When ordered ZnTe0.5Se0.5 in R3m is calculated with r2SCAN+rVV10 (remark: the crystal is unstable), the negative of the reaction energy for O2 uptake is 4.77 eV per molecule.

When the (10-12) surface of Ti5Sn3O in P63/mcm is calculated with DFT (r2SCAN), the surface formation energy is 1.38 J/m^2.